Simulation summary

The (110) facet of zinc beryllium telluride (ZnBe3Te4) (I-42m) was studied in r2SCAN+rVV10, where its surface energy equals 0.54 J/m2. Within r2SCAN, the (111) facet of Y-Hf-Au compound YHf2Au7 (P4/nmm) is found to have a surface energy of 1.16 J/m2. the InBF4 (210) surface (Pnma) was studied in r2SCAN+rVV10 (remark: perhaps lowered by a distortion), where its surface energy equals 0.16 J/m2. the TaSiAs (101) surface (Pnma) was studied in r2SCAN, where its surface energy equals 1.50 J/m2.